Calculated properties

compound, symmetry, case, functional, result
SrCaPt10, "P6/mmm, no. 191", -, r²SCAN, density of states within about 0.4 eV of the Fermi level 0.639 states/eV per atom
Bi4Te3SSe2, "Pm, no. 6", "-3% uniaxial strain along [001], other dimensions held", PBE+D3(BJ), calculated smallest direct gap 0.553 eV